clean Ru(0001) surface, surface Ru atom (bonded to 9 Ru, and to I of the adsorbate; level with the adsorbate-free surface's top heavy atom; one of 3 alike) beside reacted EtI (split into C2H5 (on Ru) and I (on Ru)), coverage 0.99 per nm²
functional: r²SCAN ΔSCF on r²SCAN+rVV10 geometries
remark: its lab check passed, but had no case like this; other products may be lower
binding energy E_b of the ruthenium 3d5/2 level with respect to the Fermi energy after calibration to one experimental line: 279.70 eV
ruthenium 3d5/2 core-electron binding energy shift (ΔCEBE) from the same level in the substrate: -0.29 eV
Ru 3d5/2 BE shift from the substrate line (initial-state part only): -0.26 eV
Ru 3d5/2 final-state shift vs. the substrate line: -0.03 eV

bare RuAl(110), surface Ru atom (bonded to 6 Al and 4 Ru, and to O of the adsorbate; 0.1 Å above the adsorbate-free surface's top heavy atom) beside intact adsorbed SiMe3(OMe), coverage 1.00 per nm²
functional: RPBE ΔSCF on r²SCAN+rVV10 geometries
remark: its lab check passed, but had no case like this; its calibration, in a metal, may not carry over; at best metastable, as a reacted form is lower
binding energy E_b of the ruthenium 3d5/2 level with respect to the Fermi energy after calibration to one experimental line: 278.76 eV